Calculated properties

Q: What does MACE-MPA-0 (machine-learned potential) give for BaMgCu5P2 [P4/mmm]?
A: The min. optical phonon freq. at Γ (imag. as negative) is 65.30 cm⁻¹.

Task: estimate the rev-vdW-DF2 result for W2ReS4Te2 [P3m1].
Answer: formation energy -0.52 eV atom⁻¹

Task: estimate the HSE06 result for AuRhS2 [P6_3/mmc].
Answer: computed smallest valence-to-conduction band gap at the same k-point 2.103 eV

Task: estimate the r2SCAN result for UNiGa [P-62m] (remark: doubtful).
Answer: shear modulus (VRH average) 39.19 GPa, E_VRH 105.2 GPa, C11 134.0 GPa, C12 83.05 GPa, C13 98.52 GPa and C33 206.1 GPa

Q: What does r2SCAN give for Sc6AlGaO [P4_2/mmc]?
A: The mass density is 3.745 g cm⁻³, the average distance from each atom to its closest neighbor is 2.387 Å, the a is 6.214 Å and the cell length c is 8.783 Å.

Q: What does PBEsol+DMFT give for MnFe2Al [P4/mmm] (at the lattice parameters of MnFe2Ga)?
A: The largest long-lived d-shell local moment in the paramagnetic state is 2.324 Bohr magnetons and the maximum instantaneous local moment of a d shell is 2.837 Bohr magnetons.

Q: What does LMBJ give for InAlS2Se [Cmc2_1] (under biaxial strain of +3% in the (010) plane, other dimensions fixed)?
A: The computed smallest valence-to-conduction band gap at the same k-point is 2.542 eV.

Q: What does PBEsol+DMFT give for trinickel silicide [Pm-3m]?
A: The largest long-lived d-shell local moment in the paramagnetic state is 0.076 Bohr magnetons, the maximum instantaneous local moment of a d shell is 1.003 Bohr magnetons and the ratio of the quasiparticle effective mass to the band mass is 1.475.